Simulation summary

Ti2Mo2CN3 (P3m1), -1.5% uniaxial strain along [0001], other dimensions held by PBE → strain energy 5.274 meV per atom, applied uniaxial stress (σ > 0 for tension) -10.92 GPa